PBEsol+D3(BJ) gives a 2D sheet of bismuth(III) telluride (Bi₂Te₃) [No. 166] (1-layer slab) a mean electron mass of 0.09 electron masses. DFT-LDA predicts that CdI2-type MgI2 [P-3m1] has a mean electron mass of 0.23 electron masses. GGA-PBEsol predicts that ordered ZnIn₀.₅Ga₀.₅AlO₄ [No. 12] has a mean electron mass of 0.27 electron masses. mBJ predicts that Ge2As2O [Cmc21] has a mean electron mass of 0.33 electron masses. PBEsol+D3 predicts that ordered Ge₂Sn₀.₅Si₀.₅N₄ [No. 1] has a mean electron mass of 0.20 electron masses. r2SCAN+D3(BJ) gives a 2D sheet of 3R-molybdenum diselenide [No. 160] (2L) a mean electron mass of 0.52 electron masses. DFT-LDA predicts that a sheet of SnPtS4 [C2/m] (1 layer) has a mean electron mass of 0.51 electron masses. BLYP gives ordered Hf₀.₅Zr₀.₅WN₂O₂ [No. 8] a mean electron mass of 0.66 electron masses. GGA-PBE predicts that Bi₂Ge₂O₇ [No. 227] has a mean electron mass of 0.59 electron masses. r²SCAN predicts that InScSiGeO₇ [No. 1] has a mean electron mass of 0.44 electron masses. GGA-PBE gives InGa5Al2P8 [I-4] a mean electron mass of 0.19 electron masses. GGA-PBEsol gives ordered Sn₀.₂₅Ge₀.₂₅Si₀.₅O₂ [No. 5] a mean electron mass of 0.60 electron masses. PBE+D3(BJ) predicts that ordered Al₀.₇₅Ga₀.₂₅Te₀.₃₇₅Se₀.₆₂₅ [No. 6] (remark: doubtful) has a mean electron mass of 0.44 electron masses. GGA-PBEsol gives Ga4AlAs5 [Imm2] a mean electron mass of 0.04 electron masses. PBEsol+D3 predicts that AlGa₁₀SbP₁₂ [No. 1] (remark: doubtful: the gap is so narrow that the bands may be inverted) has a mean electron mass of 0.55 electron masses. r²SCAN predicts that BiSbV₂O₈ [No. 89] has a mean electron mass of 0.86 electron masses. PBEsol+D3 predicts that SnSi3S4Se4 [P1] has a mean electron mass of 0.40 electron masses. r²SCAN gives ordered Ge₁.₅Sn₀.₅SiN₄ [No. 6] a mean electron mass of 0.31 electron masses. r²SCAN predicts that Ge₃Sb₂SeS₂Te₃ [No. 8] has a mean electron mass of 0.17 electron masses. rev-vdW-DF2 predicts that a 2D sheet of alpha-tin(II) selenide (2L) has a mean electron mass of 0.13 electron masses. r2SCAN+D3(BJ) predicts that a 2D sheet of 4H-gallium(II) selenide (4L) (remark: doubtful) has a mean electron mass of 0.15 electron masses. PBE+D3(BJ) predicts that AlIn5Ga2Te3Se5 [Pm] has a mean electron mass of 0.08 electron masses. GGA-PBEsol predicts that ordered K₂Sn₀.₅Si₀.₅O₃ [No. 11] has a mean electron mass of 0.44 electron masses. vdW-DF-cx gives a sheet of Hf3S4Se2 [Cm] (2 layers) (remark: doubtful) a mean electron mass of 0.39 electron masses. GGA-PBE predicts that YSc4AlN6 [Pm] (remark: doubtful: the gap is so narrow that the bands may be inverted) has a mean electron mass of 0.22 electron masses. mBJ predicts that TiZrPbSrO₆ [No. 25] (remark: doubtful) has a mean electron mass of 1.03 electron masses. r²SCAN predicts that LiAlO2 [P41212] has a mean electron mass of 0.48 electron masses. LAK predicts that ordered Rb₀.₅Na₀.₅F [No. 123] has a mean electron mass of 0.54 electron masses. r²SCAN gives Sc₂GeSiO₇ [No. 8] a mean electron mass of 2.17 electron masses. GGA-PBE predicts that SnGeSi₄O₁₂ [No. 5] has a mean electron mass of 0.50 electron masses. GLLB-SC predicts that ordered In₀.₇₅Ga₀.₂₅P [No. 215] has a mean electron mass of 0.10 electron masses. GGA-PBE gives Sr2HfSnO6 [Pmna] a mean electron mass of 0.39 electron masses.